Computed values

compound  system  method  remark  total net spin on copper atoms [electrons]  total net spin on hafnium atoms [electrons]  total net spin on oxygen atoms [electrons]  total net spin on yttrium atoms [electrons]
baddeleyite-type hafnium oxide  Y_Hf–Cu_i pair, spin-1/2 center with charge -1 and roughly C1 symmetry  DD-PBE0 on HSE06 geometries  this charge is never the stable one  0.26  0.37  0.36  0.00